Computed values

Within PET-OMat-S (machine-learned potential), potassium molybdenum silver carbide (KMo$_{2}$AgC$_{2}$) (P$\bar{6}$m2, No. 187) is found to have a lowest q = 0 optical phonon frequency ν$_{opt}$ (minus sign if imaginary) of 58.95 cm⁻¹.
Within DFT-PBEsol, a (0001) film of Ag2In3 (about 12 Å thick, with Al for the outermost In) is found to have a workfunction of 4.37 eV.
Within vdW-DF2, the point defect P$_{O}$ in t-ZrO$_{2}$ (1/16 substitution) is found to have a calculated largest energy gap near the Fermi level of 0.949 eV and a calculated HOMO-LUMO energy gap ΔE$_{HL}$ of 0.481 eV. In experiments on undoped ZrO2 (tetragonal, P42/nmc), the band gap is 5.8 eV.
Within DFT-PBEsol, the (11$\bar{2}$0) surface plane of intermetallic BaSn$_{5}$ (P6/mmm, No. 191) (thickness t = 10.7 Å) is found to have a workfunction of 3.86 eV.
Within revPBE, the (100) surface plane of YAP (YAlO$_{3}$) (thickness t = 5.3 Å) is found to have a valence band maximum below the vacuum level of 5.60 eV.
Within DFT-PBEsol, the (100) surface plane of ThCr2Si2-type BaPd$_{2}$As$_{2}$ (thickness t = 8.9 Å) is found to have a workfunction of 3.70 eV.
Within DFT-PBE, intermetallic FeCoPtNi (Cm, No. 8) is found to have a N(E) within ~0.4 eV of E$_{F}$ of 0.928 states/eV per atom, a spin polarization P close to the Fermi level of -47.53 % and a highest spin moment of any atom of 2.716 μ_B.
Within HSE06@PBE, an ultrathin sheet of SnSSe (Pm, No. 6) (thickness 1 layer) is found to have a calculated min. direct gap of 1.653 eV.